Calculated properties

Li2CeMnS4 [Imma] was studied in DFT (r2SCAN), where its electron mass (along b) equals 8.0 m_e.